DFT results

orthorhombic Mn5FeSn2 [Amm2] (10 GPa) was studied in GGA-PBEsol, where its first-shell Sn bond distance (max.) equals 2.664 Å and its dilatation ΔV/V equals -4.886 %.